{"compound": "P-6m2 MoC(10-10) with a Cmcm Zr3AlN(001) overlayer, coincidence cell 2", "method": "r2SCAN+rVV10", "interface separation energy [J m⁻²]": 4.22, "closest atomic contact across the interface [Å]": 1.98, "contact potential difference (CPD) [eV]": -1.48}
{"compound": "BaO6Te2", "space_group": "Cmcm", "method": "r2SCAN", "theoretical band gap E_g [eV]": 2.52}
{"compound": "Fd-3m LaNi2(100) on Fm-3m CaS(100)", "method": "r2SCAN+rVV10", "remark": "this method failed a lab check: work of separation", "interface separation energy [J m⁻²]": 0.927}
{"compound": "I-42d CuInS2(110) with a Cc Cu2SiSe3(010) overlayer", "method": "r2SCAN+rVV10", "interface separation energy [J m⁻²]": 1.25, "closest atomic contact across the interface [Å]": 2.21, "interface dipole potential step ΔV [eV]": 0.315}